DFT results

crystal	functional	remark	result
La2Si2O7(001) (P2_1/c)/TlI(111) (Cmcm) stack	r2SCAN+rVV10	-	work of separation 0.542 J/m2; closest atomic contact across the interface 2.49 Å; interfacial dipole 0.483 eV
CaNb2O6(110) (Pbcn)/Ag2ZnSnS4(001) (I-42m) stack, fit 2	r2SCAN+rVV10	-	work of separation 0.459 J/m2; closest atomic contact across the interface 2.27 Å; interfacial dipole -0.0325 eV
Sn(100) (I4_1/amd)/Ag3Sn(100) (Pmmn) stack, fit 3	r2SCAN+rVV10	-	work of separation 1.11 J/m2; closest atomic contact across the interface 2.85 Å; contact potential difference Φ(Sn) − Φ(Ag3Sn) -0.517 eV
InP(110) (F-43m)/Ba4Ta2O9(10-10) (P6_3/m) stack	r2SCAN+rVV10	-	work of separation 0.713 J/m2; closest atomic contact across the interface 2.14 Å; interfacial dipole 2.04 eV
Im-3m Na(110) on Pbcn W2C(010), fit 3	r2SCAN+rVV10	-	work of separation 1.96 J/m2; closest atomic contact across the interface 2.55 Å
MoS2(0001) (P6_3/mmc)/LaSF(001) (P4/nmm) stack	r2SCAN+rVV10	-	work of separation 0.303 J/m2; closest atomic contact across the interface 3.45 Å; interfacial dipole -0.0894 eV
NiAl(110) on ZrN(110) (rock salt structure)	r2SCAN+rVV10	-	work of separation 2.83 J/m2; adhesion work (no more than twice the surface energy of the metal) 2.83 J/m2; wetting angle 65.5 deg; film–substrate separation 2.24 Å
PbTiO3(100) (P4mm)/Na2S(111) (Fm-3m) stack	r2SCAN+rVV10	-	work of separation 1.02 J/m2; closest atomic contact across the interface 2.27 Å; interfacial dipole 1.23 eV
Au(111) (Fm-3m)/Al4CO4(110) (Cmc2_1) stack	r2SCAN+rVV10	this method failed a lab check: work of separation	work of separation 0.732 J/m2
AlWO4(20-1) (C2/m)/CuGaSe2(101) (I-42d) stack	r2SCAN+rVV10	-	work of separation 0.787 J/m2; closest atomic contact across the interface 1.96 Å; interfacial dipole 0.723 eV
Li(110) (Im-3m)/Tm(10-10) (P6_3/mmc) stack	r2SCAN+rVV10	-	work of separation 1.41 J/m2; closest atomic contact across the interface 3.02 Å; contact potential difference Φ(Li) − Φ(Tm) -0.297 eV
TaN-terminated Ta2N(10−11) with an Au(111) overlayer	r2SCAN+rVV10	-	work of separation 2.46 J/m2; adhesion work (no more than twice the surface energy of the metal) 2.45 J/m2; wetting angle 0 deg; film–substrate separation 2.05 Å